PBEsol predicts that wz-GaN with a cation-site Gd concentration of 8.33% ((0001) film, ε_xx = ε_yy = -3%, single SQS cell (Ga₄₄Gd₄N₄₈), single ferroelectric domain) (remark: not checked against measurements) has a stiffness tensor element c11 of 337 GPa, a stiffness tensor element c12 of 162 GPa, a stiffness tensor element c13 of 119 GPa, a stiffness tensor element c33 of 372 GPa and a stiffness tensor element c44 of 70 GPa.
RPBE ΔSCF on r²SCAN+rVV10 geometries predicts that a surface Al atom (bonded to 6 Ni and 4 Al, and to F of the adsorbate; 0.1 Å above the adsorbate-free surface's top heavy atom; Al-Ni 2.46 to 2.65 Å, Al-Al 2.75 to 2.99 Å, Al-adsorbate F 1.87 Å; one of 2 alike) beside reacted SF6 (split into F3S (on Ni) and 3 × F (on Al)) on clean (110) surface of NiAl (areal coverage of 1.08 per square nanometer) (remark: its lab check passed, but had no case like this; other products may be lower) has an Al 2p3/2 core-level shift with respect to the substrate line of 0.45 eV.
RPBE gives Al at the Cu(111)/β-Si₃N₄(0001) coincidence interface (A = 0.50 nm² per solute, coincidence lattice of 9:1 surface meshes, azimuthal rotation 0°, Si₃N₄ strained by -0.3% and -0.3%) (remark: not checked against measurements; an idealized interface, with no sites tried inside the Si3N4) an E_seg at the most favorable segregation site, relative to a substitutional site in bulk Cu (negative if bound) of -0.36 eV.
TASK on r²SCAN geometries predicts that InP:Mg (F-43m, N_Mg = 7.3×10²⁰ cm⁻³, 3.7% of In sites) (ordered neutral dopants, r2SCAN+rVV10 lattice parameters of the pristine host, spin-orbit coupling neglected) (remark: not checked against measurements) has a rigid-band E_V − E_F of the undoped host at the same hole density of 0.205 eV and a DOS at the Fermi level in the rigid-band approximation (undoped host, same hole density) of 5.5e+21 per eV per cm³.
r²SCAN+rVV10 gives Ta(NtBu)(NEt2)3 adsorbed on bare TiN(100) (coverage 0.56 per nm², intact) (remark: this method missed its lab check) an adsorption energy, defined as E(adsorbate/surface) − E(surface) − E(free adsorbate) of -1.82 eV.
rev-vdW-DF2 predicts that SiH₃(NiPr₂) on the bare iridium (111) surface (non-dissociative adsorption, θ = 0.98 nm⁻²) (remark: the same calculation in r2SCAN+rVV10 missed its lab check; at best metastable, as a reacted form is lower in r2SCAN+rVV10) has an adsorption energy, defined as E(adsorbate/surface) − E(surface) − E(free adsorbate) of -0.73 eV.
r²SCAN predicts that an O atom (bonded to 1 Ga and 3 Zn; 3.08 Å from the defect) at interstitial H (charge -1; as H on metal; nearest metals Zn at 1.6 Å, Zn at 1.8 Å, Zn at 2.8 Å, Zn at 3.2 Å and Ga at 3.3 Å) in amorphous gallium zinc oxide with an atomic Ga:Zn ratio of 1:2 (remark: not checked against measurements; a learned potential made the glass; usually not the lowest form at this charge; includes a lasting rearrangement of the glass; without the cell's charged background, about 0.2 eV higher per unit of positive charge; with the core hole its sign may differ) has an initial-state ΔBE(O 1s) vs. the O mean in the defect-free film of -0.26 eV and an initial-state contribution to the O 1s binding energy shift, referenced to the same atom with no defect present of 0.10 eV.
RPBE predicts that Ga in fcc Au: grain-boundary diffusion, Σ9 (221)[11̄0] symmetric tilt (remark: the same calculation in r2SCAN missed its lab check) has a total activation energy for diffusion along [11̄0] of 0.49 eV, a total activation energy for diffusion along [114̄] of 0.57 eV, an activation energy in the easiest direction minus the bulk value of -0.05 eV and an activation enthalpy of s·δ·D_gb relative to volume diffusion, lowest-energy direction of -0.28 eV.
PBEsol gives the band of the Si-B stretch of BH3 bonded to Si (mixed with the motion of the slab's own bonds; one mode per cell) at the reacting site after the step B2H6(g) → BH3* + BH3(g) (at an adatom and the nearest rest atom (bare Si and bare Si)) on clean Si(111)-2×2 with adatoms (1.5 nm² supercell) (remark: the product may have lower forms) a ⟨d⟩ of the stretching bonds of 2.002 Å.
DD-PBE0 predicts that O at an interstitial site in amorphous In-Ga-Zn oxide (In:Ga:Zn = 1:4:1 at. ratio) (at a site where it rests at charge 0 as a peroxide ion, with O bonded to Ga at 1.91 Å, Zn at 1.94 Å, and O bonded to Ga at 1.86 Å, In at 2.26 Å) (remark: a learned potential made the glass; not checked against measurements, and a related check on crystals missed; a single hole may be bound too weakly; one site in one model; includes a lasting rearrangement of the glass) has an acceptor level (0/−1) below E_c of 1.18 eV and an acceptor level (0/−1) above E_v of 2.95 eV.
r²SCAN+rVV10 predicts that a C atom (in C9H21HfO3; bonded to 3 H and C; one of 6 alike) of the adsorbed product of the step O-H* + Hf(OiPr)4 → O-Hf(OiPr)3* + iPrOH on α-cristobalite SiO2(101) with 4.9 single silanols per nm² (coverage 0.61 per nm²) (remark: the product may have lower forms) has a bond length d(C-H) of 1.09 Å, a bonded C–C distance of 1.52 Å and a perpendicular height above the outermost heavy atom of the adsorbate-free substrate of 3.5 Å.
HSE06 (partly with r²SCAN force constants) + T-matrix and Boltzmann transport predicts that W replacing Si in 4H-SiC (#186) (4H structure, k site of the Si sublattice, defect charge +2, phonon-carrier scattering excluded, isotropic average) (remark: the same calculation in r2SCAN missed its lab check on dopants that give free carriers; the defect's scattering is probably a little low; rough, as it's largely extrapolated to long waves; from a small supercell, whose images affect the defect strongly) has a k_L (300 K, defect conc. 1e21 cm⁻³) of 37.9 W/(m K).
HSE06 (relaxed in HSE06) gives chlorine substituting for oxygen in amorphous InGaZnO₄ (O site originally coordinated by Zn (1.97 Å) and three In (2.06, 2.20, 2.21 Å), E_F at the CBM, referenced to ½Cl₂ and ½O₂) (remark: a learned potential made the glass; not checked against measurements; one site in one model) a defect formation energy E^f[X^q] for q = +1 of 2.07 eV and a defect formation energy E^f[X^q] for q = -1 of 2.82 eV.
r²SCAN ΔSCF predicts that a Zn atom (neighbours O at 1.91, 1.94, 1.96 and 1.98 Å; nearest metal Zn at 2.91 Å; 2.41 Å from the defect) at interstitial H (charge +1; as a hydroxyl; nearest metals Zn at 2.4 Å, Zn at 2.4 Å, Zn at 2.5 Å, Zn at 2.9 Å and Zn at 2.9 Å) in amorphous indium zinc oxide with an atomic In:Zn ratio of 1:3 (remark: not checked against measurements; a learned potential made the glass; without the cell's charged background, about 0.2 eV higher per unit of positive charge) has a Zn 2p XPS binding energy shift vs. the mean over Zn atoms in the defect-free film of 0.11 eV.
rev-vdW-DF2 predicts that I–Si bond scission of SiI* to I* + Si* over Mo(110) (remark: the saddle is mainly another motion than the bond's breaking) has a length of the breaking Si-I bond in the transition state of 2.52 Å, a modulus of the imaginary harmonic frequency of the transition structure on a rigid slab of 30 cm⁻¹, a q_ads(TS), net Bader charge of -0.40 e and a ZPE correction to the forward barrier of 0.00 eV.
PBEsol predicts that the band of the umbrella of CH3 bonded to N (mixed with the antisymmetric deformation of CH3 bonded to N; antisymmetric deformation of CH3 bonded to Si; the higher in wavenumber of 2 such; one mode per cell) at the reacting site after the step SiMe3(NMe2) → SiMe3* + NMe2* on bare AlN(10-10) (0.9 nm² supercell) (remark: not checked against measurements; the product may have lower forms; rough, from few k-points) has a total in-plane IR intensity per cell (both components added) of 2.2 km/mol.
B2GP-PLYP-D3(BJ)//ωB97X-D3(BJ) gives the gas-phase dissociative electron attachment e⁻ + Hf(NHMe)(OMe)3 → Hf(NHMe)(OMe)2⁻ + OCH3 (remark: not checked against measurements) a thermochemical threshold E_th(0 K) of 4.89 eV.
ωB97X-D3(BJ) predicts that the reactant complex of the gas-phase ligand exchange RhCl(CO)2 + Zn(C2H5)2 → Rh(C2H5)(CO)2 + Zn(C2H5)Cl (singlet) has a Mayer bond order of the longer additional Rh-H bond between the two reactants of 0.16 and a Hirshfeld partial charge summed over the first reactant's atoms of 0.05 e.
transition-state theory on rev-vdW-DF2//r²SCAN+rVV10 gives (dimethylamino)trimethylsilane adsorbed on bare Ru(0001) slab (supercell area 1.01 nm², p_gas = 10 Pa) (remark: this method missed its lab check on desorption) a log10(equilibrium coverage) of the molecularly adsorbed species at 250 °C, as a fraction of sites and with reactions neglected of -4.1.
PBEsol ΔSCF on r²SCAN+rVV10 geometries predicts that a surface Hf atom (bonded to 6 O and H; 1.6 Å below the adsorbate-free surface's top heavy atom; one of 2 alike) beside intact adsorbed Si2H6 on hydroxylated monoclinic HfO₂ (1̄11) facet with 2.3 terminal OH and 2.3 μ-OH groups per nm² (areal coverage of 0.76 per square nanometer) (remark: its lab check passed, but had no case like this; less sure for a transition metal in a compound) has a Hf 4f7/2 core-level shift with respect to the substrate line of 0.01 eV.
HSE06 predicts that an O vacancy defect in theta-Al₂O₃ (#12) (charge +1, spin 1/2, on the O site with 3 Al at a mean 1.83 Å, about Cs symmetry, nucleus: O with 3 Al at 1.74 to 1.89 Å, 1.74 Å from the atom with the most spin, mean of 2 alike) (remark: this charge is never the stable one) has a ¹⁷O Fermi contact term of -28.5 MHz, an electron–nuclear dipolar coupling constant T for ¹⁷O (A∥ = A_iso + 2T) of -6.04 MHz, a ¹⁷O C_Q of 4.00 MHz, an EFG asymmetry (V_xx − V_yy)/V_zz of 0.36, a local spin population from Voronoi analysis of 0.038 electrons and a s contribution to the site's PAW-sphere spin magnetisation of 0.003 electrons.
HSE06 on r²SCAN geometries predicts that a Ga atom (bonded to 5 O; to 4 O without the defect; 2.78 Å from the defect) at an O vacancy (charge +2; the missing O was bonded to 2 In and 1 Ga; nearest metals In at 2.2 Å, In at 2.4 Å, Ga at 2.8 Å, Ga at 3.1 Å and Ga at 3.4 Å) in amorphous indium gallium oxide with an atomic In:Ga ratio of 1:1 (remark: such values missed their lab check; a learned potential made the glass; includes a lasting rearrangement of the glass; the sign means little, as η is near 1) has a NQCC C_Q for Ga-71 of -21.2 MHz.
r²SCAN+rVV10 predicts that an isolated Ru adatom on Cu(111) (remark: this method missed its lab check on metal adatoms) has an adatom adsorption energy, E_ads = E(slab+atom) − E(slab) − E(atom) of -3.453 eV.
transition-state theory on rev-vdW-DF2//r²SCAN+rVV10 (no better than guessing on published processes) gives the initial uptake of methylsilane with no inhibitor on clean silicon (100) with p(2×2) buckled dimers versus amorphous Al₂O₃ with OH groups at a density of 7.2 nm⁻² (precursor partial pressure 10 Pa) (remark: this method missed its lab check on sticking probabilities; first steps on ideal surfaces, not a film's selectivity; one patch of a glass that a learned potential made; the slab has a lower form; this approach missed its lab check on selectivity; uptake on Al2O3 may be too high; uptake on bare Si may be too low) a log10 uptake rate ratio (bare Si to Al₂O₃) at 400 °C of 5.3 and a log10 uptake rate ratio (bare Si to Al₂O₃) at 500 °C of 4.4.
LDA on r²SCAN+rVV10 geometries gives a shorted FeCAP made of (001)-oriented Pca21 ZrO₂ and V(110) electrodes (abrupt single-domain model, 8 cation planes across the film, bcc V lattice-matched to the film by strain, cubic fluorite as the polarization reference) (remark: the same calculation in HSE06 missed its lab check; a band edge is near the Fermi level in r2SCAN+rVV10, so carriers may spill into the film) a Φ_n (P pointing away from the interface) of 0.69 eV, an electron injection barrier at the electrode to which the polarization points of 0.22 eV, a hole barrier height for polarization directed away from the interface of 3.12 eV and a hole barrier Φ_h at the interface with positive bound polarization charge of 3.59 eV.
PBEsol gives Pca2₁ ZrO₂ with Al on 12.5% and Ta on 12.5% of the cation sites (fully relaxed, one Zr₂₄Al₄Ta₄O₆₄ special quasirandom structure (SQS), single-domain, x_1 along the long axis and x_3 along P, with P referenced to fluorite) (remark: not checked against measurements) a stiffness tensor element c11 of 239 GPa, a stiffness tensor element c22 of 345 GPa, a stiffness tensor element c33 of 332 GPa, a stiffness tensor element c23 of 113 GPa, a stiffness tensor element c13 of 56 GPa and a stiffness tensor element c12 of 91 GPa.
r²SCAN+rVV10 predicts that an unsupported ultrathin film of alpha-phase Ga₂O₃ (corundum, R3̄c) consisting of 6 cation layers parallel to (112̄0) (Miller indices referred to a 5.0 × 5.0 × 13.4 Å cell, 4 H₂O adsorbed per 39 Å² surface cell on each side) (remark: not checked against measurements; some molecules are loosely bound and turn easily; sensitive to the arrangement of H) has a CN_eff (cation layer 1 from the higher-E_vac side) of 5.7, a CN_eff (cation layer 2 from the higher-E_vac side) of 5.7, a CN_eff (cation layer 3 from the higher-E_vac side) of 5.7, a CN_eff (cation layer 4 from the higher-E_vac side) of 5.7, a CN_eff (cation layer 5 from the higher-E_vac side) of 5.7 and a CN_eff (cation layer 6 from the higher-E_vac side) of 5.7.
harmonic transition-state theory on optB88-vdW//rev-vdW-DF2 gives the reaction Ni(CH3NC(CH3)NCH2)* → Ni* + CH3NC(CH3)NCH2* on Ni-terminated δ-Ni2Si(100) (axes b < a < c) (remark: the same calculation in rev-vdW-DF2 missed its lab check on barriers) a log10 of the forward rate coefficient in s⁻¹ at 200 °C of 9.9, a log10 of the forward rate coefficient in s⁻¹ at 300 °C of 10.4, a log10 of the forward rate coefficient in s⁻¹ at 400 °C of 10.8 and a log₁₀(k_−1/s⁻¹), reverse step, per site with θ = 1 for each reacting adsorbate, T = 300 °C of 9.4.
r²SCAN with HSE06 band edges gives B replacing O in rutile TiO₂ (atoms exchanged with reservoirs of the pure elements) (remark: an unsure finite-size correction; not checked against measurements) a defect formation enthalpy with the Fermi energy at midgap of -2.30 eV and a most stable charge state with the Fermi level at midgap of 5 e.
ωB97M-V without VV10//ωB97X-D3(BJ) predicts that gaseous Mo(C2H4) (name: (ethylene)molybdenum) (remark: not checked against measurements) has an orientationally averaged static electronic polarizability of 12.8 Å3.
PBE0-D3(BJ)//ωB97X-D3(BJ) predicts that the splitting of AlBr(g) into atomic aluminum and atomic bromine (remark: not checked against measurements) has a bond dissociation energy at 0 K of 4.45 eV.
r²SCAN on r²SCAN+rVV10 geometries predicts that fluorinated m-ZrO₂(1̄11) at a coverage of 18.0 F atoms nm⁻² (remark: the surface is metastable, as it has a lower form) has an electronic relative permittivity at the centre of a thin slab, normal to its plane of 4.8.